Calculated properties

| Crystal | System | Theory | Remark | Segregation energy E$_{seg}$ relative to the centre of the film (negative if favourable) [eV per La] |
|---|---|---|---|---|
| a free-standing (001) film of 6 cation layers cut from monoclinic (P21/c) HfO2 | 2×1 cell, bare, doped with 2 La for Hf and 1 O vacancy per 53 Å² cell, dopants in the second cation layer | PBEsol on r2SCAN+rVV10 geometries | the same calculation in r2SCAN+rVV10 missed its lab check; the doped film is only metastable with the dopants in the middle | -0.407 |
| a free-standing (101) film of 6 cation layers cut from tetragonal (P42/nmc) Hf0.5Zr0.5O2 | indexed on a 3.6 × 3.6 × 5.2 Å cell, Hf and Zr in alternate planes, bare, doped with 1 La for Hf and 1 interstitial H per 45 Å² cell, dopants in the second cation layer | PBEsol on r2SCAN+rVV10 geometries | the same calculation in r2SCAN+rVV10 missed its lab check; the doped film is only metastable; the doped film is only metastable with the dopants in the middle | -0.437 |